We ran r²SCAN on monoclinic Ag₁₅Pd₂Ir₁₅S₃₂ (space group P2/m, No. 10) and found that its net magnetic moment is 0.00 μB/atom. When P_S in orthorhombic Mg₂BeS₃ (space group Cmc2₁, No. 36) is calculated with r²SCAN, against HSE06's band edges, the defect's donor level, below the conduction-band bottom is 3.73 eV, the defect's acceptor level, above the valence-band top is 1.90 eV, the defect's deepest level, from the nearer band edge is 1.90 eV, the peak energy of the acceptor's emission is 2.45 eV and the defect's classical barrier to capture is 2.71 eV. We ran HSE on pyrochlore aluminium trifluoride and found that its calculated least direct gap is 10.78 eV. In experiments on AlF3 (R-3c), the band gap is 11.0 eV (approximate value). We ran r²SCAN on the (001) surface of RaIrAl4 (space group Pmma) and found that its surface energy is 0.66 J/m2.